Calculated properties

DFT (r2SCAN) gives As_Si at the Si core of the basal-plane 90° Shockley partial dislocation in hexagonal SiC [#186] (4H polytype, Burgers vector 1/3⟨1-100⟩, line along ⟨11-20⟩, glide plane (0001), core structure: glide set, with the double-period reconstruction, one defect per 12.3 Å of line) a dNN(As) at the dislocation core, q = +1 of 1.91 Å, a Löwdin charge on As at the dislocation core in charge state +1 of 0.82 e, a distance of the lowest-energy site from the dislocation core centre, charge state +1 of 2.5 Å and a Voronoi excess volume, before segregation, of its most favourable core site at charge +1 of 12.3 %.